formula & case & functional & remark & E_seg relative to the middle of the film (negative means favorable) [eV per Mg] \\
\hline
isolated slab with 6 metal-atom layers built from bulk ferroelectric Pca21 HfO2 in the (100) orientation & polar axis c, 1×2 cell, bare, doped with 1 Mg for Hf and 1 O vacancy per 51 Å² cell, dopants in the outermost cation layer & one-shot HSE06 on r²SCAN+rVV10 orbitals and geometries & the same calculation in r2SCAN+rVV10 missed its lab check; the doped film is only metastable; the doped film is only metastable with the dopants in the middle; includes a rearrangement of a face with the dopants in the middle & -1.303 \\
slab model of the tetragonal Hf0.5Zr0.5O2 (101) surface (P42/nmc, free-standing, 6 cation layers) & indexed on a 3.6 × 3.6 × 5.2 Å cell, Hf and Zr in alternate planes, bare, doped with 1 Mg for Hf and 1 O vacancy per 45 Å² cell, dopants in the outermost cation layer & r²SCAN+rVV10 & this method missed its lab check; the doped film is only metastable; includes the doped film's leaving its phase with the dopants in the middle & -0.229 \\
free-standing α-Al2O3(01-12) slab (corundum, R-3c) with 8 cation layers & indexed on a 4.8 × 4.8 × 13.0 Å cell, 2×2 cell, bare, doped with 2 Mg for Al and 1 O vacancy per 97 Å² cell, dopants in the outermost cation layer & r²SCAN on r²SCAN+rVV10 geometries & the same calculation in r2SCAN+rVV10 missed its lab check & -1.247 \\
isolated slab with 6 metal-atom layers built from bulk ferroelectric Pca21 ZrO2 in the (001) orientation & polar axis c, 1×2 cell, with 2 × (OH⁻ added on the positive face and H⁺ added on the negative face), doped with 1 Mg for Zr and 1 O vacancy per 53 Å² cell, dopants in the outermost cation layer at the polarization's negative face & PBEsol on r²SCAN+rVV10 geometries & the same calculation in r2SCAN+rVV10 missed its lab check; the doped film is only metastable with the dopants in the middle; includes a rearrangement of a face with the dopants in the middle & -0.635 \\